Computed values

a (110)-oriented tetragonal Ta4MoCr surface (space group P4/mmm) (thickness t = 8.9 Å) was studied in DFT-HSE06, where its calculated band-gap energy equals 0.0 eV.
Within DFT-HSE06, a neutral O interstitial in Ti2SiAs3 (space group P-4m2) (24-atom cell) is found to have a density of states within about 0.4 eV of the Fermi energy of 0.266 states/eV per atom.
Within HSE12, a cadmium substitutional on aluminum (Cd_Al) in orthorhombic Y3AlO6 (space group Cmc21) (sublattice concentration 1/4) is found to have a calculated maximum gap around the Fermi energy of 3.183 eV, a calculated HOMO-LUMO gap of 2.646 eV, a net μ_spin per cell of 1 Bohr magnetons and a maximum spin magnetic moment on a single atom of 0.580 Bohr magnetons.
Bi substituting for Te in CdGa2Se2Te2 (space group C2) (1 in 10) was studied in DFT-PBEsol, where its net μ_spin per cell equals 0.926 Bohr magnetons and its maximum spin magnetic moment on a single atom equals 0.200 Bohr magnetons.
Within MS-PBEl, a (10-10)-oriented hexagonal Sc3Ru2PdIn3 surface (space group P-62m) (thickness t = 6.6 Å) (remark: doubtful: it includes the strain energy of another functional's geometry) is found to have a surface formation energy of 1.5 J m-2.
Pd substituting for Cu in CuMoO4-III (space group P-1) (1 in 4) was studied in DFT-PBEsol (remark: not the ground state), where its energy of substitution equals 0.6 eV.
Within AM05, a neutral H interstitial in MgZnGa6 (space group P4/mmm) (32-atom cell) is found to have a density of states within about 0.4 eV of the Fermi energy of 0.346 states/eV per atom.
triclinic ordered InSe0.75S0.25 (space group P1) was studied in r²SCAN+D4 (remark: doubtful: it includes the strain energy of another functional's geometry), where its alloy formation enthalpy from the C2/m parent compounds InSe and InS equals 3.135 meV/atom.